{"formula": "pyrochlore Y₂Pt₂O₇", "case": "gap: HSE06, wavelength: 276, period: 100, width: 30, height: 150", "xc": "Meep, on r2SCAN with the gap of HSE06", "wire-grid extinction ratio at 276 nm [dB]": 8.0, "wire-grid transmittance at 276 nm [%]": 77}